Calculated properties

Calculations on AuAlCl4 (R-3m) with r2SCAN+D3(BJ)-ATM+SOC (remark: doubtful: it includes the strain energy of another functional's geometry) yield a formation energy from the elements of -0.63 eV/atom.

With PBE+U, we obtain for Ba2Lu2Mn4O11 (Cmmm) a formation energy from the elements of -2.75 eV/atom.

With rSCAN, we obtain for bismuth scandium oxide (R3c) (remark: doubtful: it includes the strain energy of another functional's geometry) a formation energy from the elements of -2.61 eV/atom.

Calculations on CdZnSeTe (P3m1) with DFT-r2SCAN (remark: doubtful: it includes the strain energy of another functional's geometry) yield a formation energy from the elements of -0.59 eV/atom.

With PET-OMat-S (machine-learned potential), we obtain for BaBi2 (Cmcm) a formation energy from the elements of -0.59 eV/atom.

With DFT-PBEsol, we obtain for ordered CdSe<sub>0.5</sub>Te<sub>0.5</sub> (Pmn2<sub>1</sub>) a formation energy from the elements of -0.45 eV/atom.

Calculations on GeSnO4 (Cmmm) with rSCAN (remark: doubtful: it includes the strain energy of another functional's geometry) yield a formation energy from the elements of -1.85 eV/atom.

Calculations on SbGaS<sub>2</sub>Te (Imm2) with PET-OMAD-S (machine-learned potential) yield a formation energy from the elements of -0.17 eV/atom.

With LAK, we obtain for a two-dimensional (2D) nanosheet of HfSn<sub>2</sub>S<sub>6</sub> (remark: doubtful: it includes the strain energy of another functional's geometry) a formation energy from the elements of -0.90 eV/atom.

With DFT-PBEsol, we obtain for AgCuNiSn (F-43m) a formation energy from the elements of 0.07 eV/atom.

Calculations on Pd<sub>4</sub>Ag<sub>5</sub>Sn<sub>3</sub> (P3m1) with DFT-PBEsol yield a formation energy from the elements of -0.24 eV/atom.

Calculations on Bi<sub>2</sub>SbCl (R-3m) with PET-OMat-S (machine-learned potential) yield a formation energy from the elements of -0.13 eV/atom.

With RPBE, we obtain for Zn4SSe2Te (C2/m) (remark: doubtful: it includes the strain energy of another functional's geometry) a formation energy from the elements of -0.40 eV/atom.

With DFT-r2SCAN, we obtain for Co2NiAg2CuAl6 (Pmm2) (remark: doubtful: it includes the strain energy of another functional's geometry) a formation energy from the elements of -0.29 eV/atom.

Calculations on Zintl phase sodium thallide with SevenNet-l3i5 (machine-learned potential) yield a formation energy from the elements of -0.13 eV/atom. Experimentally, it has a formation enthalpy of -37.6 kJ/mol (B32).

With DFT-PBEsol, we obtain for InGaAl2As2Sb2 (C2, No. 5) (remark: doubtful: it includes the strain energy of another functional's geometry) a formation energy from the elements of -0.21 eV/atom.